## BaNiGe (P213)
DFT-r2SCAN results
G-modulus: 28.1 GPa
Young's modulus of elasticity: 73.4 GPa
lateral contraction ratio ν: 0.31
crystal density: 6.31 g/cm³
B: 63.0 GPa
Ranganathan–Ostoja-Starzewski anisotropy index: 0.03

## SnPt6La2B (R-3m, No. 166)
DFT-r2SCAN results
G-modulus: 49.2 GPa
Young's modulus of elasticity: 132 GPa
lateral contraction ratio ν: 0.34
crystal density: 13.5 g/cm³
B: 137 GPa
Ranganathan–Ostoja-Starzewski anisotropy index: 0.39

## CuBSe2 (Pna2_1, No. 33)
DFT-r2SCAN results
G-modulus: 55.6 GPa
Young's modulus of elasticity: 140 GPa
lateral contraction ratio ν: 0.26
crystal density: 5.69 g/cm³
B: 96.3 GPa
Ranganathan–Ostoja-Starzewski anisotropy index: 0.16

## Cu6InGe (P-6m2)
DFT-r2SCAN results
G-modulus: 46.7 GPa
Young's modulus of elasticity: 125 GPa
lateral contraction ratio ν: 0.34
crystal density: 8.98 g/cm³
B: 132 GPa
Ranganathan–Ostoja-Starzewski anisotropy index: 0.11